We ran PBEsol on HfO₂ (Pbcn, orthorhombic) and found that its frequency of the lowest Γ-point optical mode (negative values denote imaginary frequencies) is 100.2 cm^-1.
When LiCdSeCl (R3m, rhombohedral) is calculated with r2SCAN, the volume is 26.0 Å³ per atom.
We ran PET-OMat-S (machine-learned potential) on Ta2CrTiMn2 (C2/m) and found that its volume is 14.2 Å³ per atom.
When Sr₂Ir₂GaSn (P4mm, tetragonal) is calculated with PET-OMAD-S (machine-learned potential), the elastic constant C44 is 27.52 GPa, the νH is 0.199, the longitudinal wave velocity of the polycrystalline aggregate is 3.338 km s⁻¹, the speed of sound (shear waves, polycrystal) is 2.047 km s⁻¹ and the ΘD (elastic) is 233.3 K.